Computed values

When Mg4MnPd5 (space group P4/mmm) is calculated with DFT (LDA) (remark: not the ground state; doubtful: it includes the strain energy of another functional's geometry), the ΔHf is -0.54 eV/atom. When KHgF3 (space group Pm-3m, no. 221) is calculated with DFT (PBEsol), the Hill shear modulus is 12.93 GPa, the polycrystalline Young's modulus (Hill) is 36.08 GPa, the c11 is 98.50 GPa, the c12 is 37.04 GPa and the c44 is 6.59 GPa. When Ti4CoRh (space group P4/mmm, no. 123) is calculated with DFT (PBEsol), the c33 is 241.6 GPa, the c44 is 86.14 GPa, the Poisson's ratio νH in the Hill approximation is 0.299, the polycrystalline P-wave velocity is 6.326 km s⁻¹, the speed of sound (shear waves, polycrystal) is 3.385 km s⁻¹ and the elastic-constant Debye temperature TD is 464.2 K. When BaYPt4 (space group F-43m, no. 216) is calculated with DFT (PBEsol), the ΔHf is -0.85 eV/atom. We ran DFT (r2SCAN) on W3Mo2N5 (space group Cm) (-0.5% biaxial strain in the (001) plane) and found that its mean atomic volume is 10.2 Å3/atom. When NbAl6 (space group C2/m, no. 12) (+0.8% uniaxial strain parallel to [001]) is calculated with DFT (r2SCAN), the a is 9.533 Å, the unit-cell parameter b is 2.838 Å, the unit cell dimension c is 8.627 Å, the density ρ is 3.683 g/cm^3, the ⟨dNN⟩ is 2.769 Å and the shortest bond length from Nb to its first coordination sphere is 2.810 Å. We ran r²SCAN+SOC on Zr3O (space group R-3c, no. 167) (uniaxial strain ∥ [11-20]: +2.25%, transverse dimensions constant) and found that its electronic DOS in a window of about ±0.2 eV centered on the Fermi energy is 0.397 states/eV per atom, its strain-induced change in total energy is 5.929 meV/atom and its tension-positive uniaxial stress is 4.619 GPa. When MgIr2N6 (space group Cmmm) (on the lattice of MgIr2O6) is calculated with DFT (r2SCAN), the electronic DOS in a window of about ±0.4 eV centered on the Fermi energy is 0.532 states/eV per atom. When In3Ga2SbAs4 (space group Cm, no. 8) is calculated with PET-OMAD-S (machine-learned potential), the lowest optical phonon frequency at Γ (imaginary shown as negative) is 39.05 cm^-1. We ran DFT (r2SCAN) on ordered NaBr0.5I0.5 (space group Imma, no. 74) and found that its mean atomic volume is 29.9 Å3/atom. When In3Al5As3Sb5 (space group R3m, no. 160) is calculated with DFT (r2SCAN), the c44 is 26.69 GPa, the Poisson's ratio νH in the Hill approximation is 0.268, the Vickers hardness (empirical model) is 4.603 GPa, the polycrystalline P-wave velocity is 4.522 km s⁻¹, the speed of sound (shear waves, polycrystal) is 2.547 km s⁻¹ and the elastic-constant Debye temperature TD is 274.6 K. We ran MACE-MPA-0 (machine-learned potential) on CdHg4SeTe4 (space group Imm2) (-2% biaxial strain in the (001) plane) and found that its strain-induced change in total energy is 3.352 meV/atom and its average in-plane stress (tensile positive) is -0.756 GPa. We ran DFT (PBEsol) on BaSbH (space group P1, no. 1) ((010) plane strained biaxially by +3%, remaining dimensions unchanged) and found that its average in-plane stress (tensile positive) is 1.715 GPa. When PbHg4S3Se2 (space group I4mm, no. 107) is calculated with hybrid DFT (HSE06), the electronic DOS in a window of about ±0.2 eV centered on the Fermi energy is 0.162 states/eV per atom. When CsRbMnCl4Br2 (space group I-4m2, no. 119) is calculated with revTPSS, the maximum local spin moment is 2.942 μ_B. We ran r²SCAN+D3(BJ) on C12H12Cl4CuN2 (space group P-1, no. 2) and found that its ΔHf is -0.24 eV/atom.